Computed values

ReB3 (space group R-3m) | DFT-r2SCAN | volume 9.1 Å³ per atom
Mo2 Nb2 S7 Se1 (space group P3m1, trigonal) | rev-vdW-DF2 | volume 18.9 Å³ per atom
Ag1 Al1 S2 (space group Pna2$_{1}$, orthorhombic), +3% uniaxial deformation along [001] | r2SCAN+SOC | energy relative to the unstrained cell 5.095 meV/atom | uniaxial stress, positive in tension 2.616 GPa
LiAlSnPbO6 (space group R3) | MACE-MPA-0 (machine-learned potential) (remark: without LO-TO splitting) | top optical phonon 618 cm⁻¹
Ge1 Hf5 Sn2 Zr1 (space group Amm2, orthorhombic) | DFT-PBEsol | density of states within about 0.2 eV of the Fermi level 0.355 states/eV per atom
Al2 Ga1 Sb3 (space group P3m1, trigonal) | PET-OMat-S (machine-learned potential) | shear modulus (Hill average) 28.80 GPa | Young's modulus (Hill average) 72.03 GPa | elastic constant C11 91.59 GPa | elastic constant C12 29.22 GPa | elastic constant C13 23.47 GPa | elastic constant C33 97.13 GPa
CuNCO (space group Cmcm), at 8 GPa | GLLB-SC | mean electron mass 0.56 electron masses
Ag4Co (space group Ibam) | DFT-HSE06 | calculated band gap 0.00 eV